{"compound": "ordered Ta0.5Nb0.5WCo6", "space_group": "P3m1", "method": "PBEsol+DMFT", "largest lasting moment of a d shell in the paramagnet [μB]": 0.233, "largest instantaneous moment of a d shell [μB]": 1.732}
{"compound": "VNi7", "space_group": "P-6m2", "method": "r2SCAN", "density of states within about 0.4 eV of the Fermi level [states/eV per atom]": 1.542}
{"compound": "Ba2ZnGa4Ge3", "space_group": "P-4m2", "method": "r²SCAN+SOC", "density of states within about 0.4 eV of the Fermi level [states/eV per atom]": 0.267}
{"compound": "Cd3ZnSe3Te", "space_group": "Pm", "system": "Au substituting for Zn, 1 in 4", "method": "r2SCAN", "lattice constant a [Å]": 7.138, "lattice constant b [Å]": 4.300, "lattice constant c [Å]": 7.536, "mean distance from the doped site to its 4 nearest neighbours [Å]": 2.649, "change in volume per atom [%]": 0.575}
{"compound": "Zr4CrZn3", "space_group": "P4/mmm", "method": "MACE-MPA-0 (machine-learned potential)", "bulk modulus [GPa]": 102}
{"compound": "SrPb3Te4", "space_group": "Cmmm", "system": "Ag substituting for Sr, 1/4 substitution", "method": "HLE16", "calculated widest gap near the Fermi level [eV]": 1.643, "calculated gap between filled and empty levels [eV]": 0.000}
{"compound": "BaLaSb", "space_group": "I4/mmm", "method": "r2SCAN", "density of states within about 0.4 eV of the Fermi level [states/eV per atom]": 1.054}
{"compound": "In4GaP4As", "space_group": "I-4m2", "system": "neutral In vacancy (next to 4 P), 30-atom cell, from the pure elements", "method": "LDA", "remark": "doubtful: it includes the strain energy of another functional's geometry", "formation energy [eV]": 4.5}